Calculated properties

When a ZnSnAsSb(112̄0) slab [R3m] (d_slab = 6.4 Å) is calculated with PET-OMat-S (machine-learned potential), the surface energy γ is 0.43 J m-2.

We ran GLLB-SC on a 2D slab of Si₃H [P3̄m1] (2-layer-thick film) and found that its average electron effective mass is 0.22 mₑ.

When Zn₅S₂Se₂Te [I4̄m2] is calculated with SevenNet-l3i5+D3(BJ) (machine-learned potential), the lowest zone-center optical phonon frequency (negative if imaginary) is 39.83 cm^-1.

We ran PBE on a Mo₂Fe(001) slab [Fmmm] (d_slab = 19.3 Å) and found that its workfunction is 4.93 eV.

We ran r²SCAN on the (010) surface of HfZrSi2 [Pmc21] (15.7 Å film) and found that its workfunction is 3.90 eV.

When the point defect Si_As in NaCl-type SnAs (1 out of 16) is calculated with PBE, the cell length a is 5.797 Å, the doped-site bond distance d_avg, averaged over the 6 nearest neighbours is 2.844 Å and the change in cell volume per atom is -0.612 %.

When Hf₃Ti₂NbN₆ [Pm] is calculated with PBE, the DOS within ~0.4 eV of E_F is 0.355 states/eV per atom.

We ran PBE+D3(BJ) on a LaAgOS(100) slab [P4/nmm] (d_slab = 12.3 Å) and found that its calculated energy gap is 1.14 eV.